Computed values

Rh3Ni5 in I-4m2, neutral Ni vacancy (V_Ni) (next to 6 Ni and 6 Rh), calculated in a cell of 32 atoms / r2SCAN / mean outward shift of the defect site's first shell of neighbours: -0.015 Å / largest shift of a host atom: 0.045 Å
MoReS4 in C2/m, atomically thin sheet, 2-layer slab / HSE06+D3(BJ) / theoretical band gap: 0.00 eV
BaSr4Ca in P4/mmm, (110) facet, t_film = 13.3 Å / HSE06 / theoretical band gap: 0.00 eV
Ag2RuBr6 in R-3, atomically thin sheet, 2-layer slab / rVV10 / work function: 6.20 eV
PdNi2AuIn6 in Pm / PBEsol / volume: 19.0 Å³ per atom
Hf9In2Al in P4/mmm, neutral interstitial H (H_i), 24-atom supercell, referenced to the pure elements / PET-OMAD-S (machine-learned potential) / formation energy: -0.65 eV
RbSb in P212121, Pb-on-Sb substitution (Pb_Sb) (7-fold site), 1 in every 16 substituted / HSE06 / lattice constant a: 7.267 Å / lattice constant b: 7.490 Å / lattice constant c: 12.97 Å / mean distance from the doped site to its 2 nearest neighbours: 2.975 Å / change in volume per atom: 0.703 %
ordered W0.8Mo0.2S2 in R3m, neutral S vacancy (V_S) (site 8 of 10), 45-atom supercell, referenced to the pure elements / r2SCAN+D3(BJ) / formation energy: 3.49 eV
V3CrAl5 in Imm2 / vdW-DF2 (remark: doubtful: the cell isn't fully relaxed) / net magnetic moment: 0.10 μB per atom
Cd2HgTe3 in C2, neutral Hg-on-Te antisite (3-fold site), 24-atom cell / HSE06 / theoretical widest gap near the Fermi level: 0.726 eV / theoretical gap between filled and empty levels: 0.726 eV
ZnAl2O4 spinel, Ga-on-Al substitution (Ga_Al), 1 in every 16 substituted / HISS / theoretical widest gap near the Fermi level: 7.121 eV / theoretical gap between filled and empty levels: 7.121 eV
Si3CGe2 in P3m1, (11-20) facet, t_film = 3.6 Å / r2SCAN / mean distance to the nearest neighbour: 2.066 Å / distance between the film's outermost nuclei: 2.768 Å / shortest distance between two atoms: 1.798 Å